{"compound": "Al1 N1", "system": "Ti-Zn pair (Ti_Al–Zn_Al), charge +1, spin 1/2, about Cs symmetry, nucleus: Al with 4 N at 1.87 to 1.90 Å, 1.9 Å from the atom with the most spin, mean of 2 alike", "method": "HSE", "remark": "the isotropic part lacks core polarization", "smallest-magnitude principal value of the ²⁷Al hyperfine tensor [MHz]": -21.9, "²⁷Al principal hyperfine constant A_ii (middle in magnitude) [MHz]": -24.3, "largest-magnitude principal component of A(²⁷Al) [MHz]": -25.0}